Calculated properties

At the r2SCAN+rVV10 level, LaScS3 (Pnma) shows a volume per atom of 22.6 A^3/atom.
According to r²SCAN, SrGa2Ge2 (P-3m1) has a heat of formation of -0.39 eV atom⁻¹.
At the GGA-PBEsol level, NiAs-type cobalt monoantimonide shows a mass density of 9.25 g/cm^3 and a density of states at the Fermi energy of 0.62 per eV per atom. In the lab, it shows a density of 8.8 g/cm³ (hexagonal, 298 K).
At the perturbation theory for the dielectric response (r2SCAN) level, vacancy-ordered double perovskite Rb₂HfBr₆ (Fm3̄m) shows an ε∞ (polaron model input) of 3.31.